Crystal  Case  Method  Remark  Result
Ru(0001) (clean surface)  reaction Hf(NMe2)4 → C8H23HfN4* + H* (by C-H scission; Hf(NMe2)4 = tetrakis(dimethylamido)hafnium) at a full inhibitor layer of trimethylamine (bound by NMe3 → C3H8N* + ½ H2; 3.2 per nm²), 1.57 nm² surface unit cell  optB88-vdW//r²SCAN+rVV10  not checked against measurements  transition-state energy (relative to the separated reactants) 0.48 eV; activation barrier (from the adsorbed state) 1.44 eV; shift of the transition-state energy by the inhibitor (inhibited less uninhibited surface, each at its best site) 3.21 eV; reaction energy (from the separated reactants to the adsorbed products) -0.02 eV
amorphous SiO2 with 4.1×10¹⁴ OH/cm²  reaction O-[C3H9Si]* + HfI4 → O-HfI3* + [C3H9Si]I at a full inhibitor layer of (dimethylamino)trimethylsilane (bound by SiMe3(NMe2) + H* → SiC3H9* + C2H7N; 2.8 per nm²), less one molecule per cell,, 1.45 nm² surface unit cell  ωB97M-V//r²SCAN+rVV10  not checked against measurements; an unconfirmed saddle; one patch of a glass that a learned potential made; the slab has a lower form  transition-state energy (relative to the separated reactants) 1.18 eV; activation barrier (from the adsorbed state) 2.15 eV